Computed values

ordered AlSe₀.₅S₀.₅ (P6₃mc), 2D form, 2 layers thick by optB88-vdW (remark: doubtful) => ionization potential 6.19 eV
wurtzite gallium mononitride (P6₃mc), (101̄0) surface, 5.5 Å thin film by HSE06@PBE => computed band gap 3.11 eV [measured: bulk GaN (P63mc): band gap = 3.4 eV (bulk)]
ordered Cd₀.₅Zn₀.₅S (P3m1), (112̄0) surface, 3.9 Å thin film by DFT-PBEsol => surface energy 0.34 J/m2
P₂TaNbO₈ (Immm) by DFT-PBEsol (remark: doubtful: the cell and its end members may not have kept one structure) => energy of mixing from PTaO4 and PNbO4 in the Cmmm structure -3.843 meV/atom
hexagonal antiperovskite LiBa₃N, Al dopant on a Li site (Al(Li)), site fraction 1/6 by PET-OMat-S (machine-learned potential) => substitution energy -0.01 eV
niobium monophosphide (I4₁md), (110) surface, 8.2 Å thin film by PET-OMat-S (machine-learned potential) => surface energy 2.14 J/m2
NaBiO₂ (I4₁/amd) by MACE-MPA-0 (machine-learned potential) => highest zone-centre vibration of the computed cell 319.1 cm⁻¹
TiSi (Cmmm), (100) surface, 10.9 Å film by revPBE => work function 3.76 eV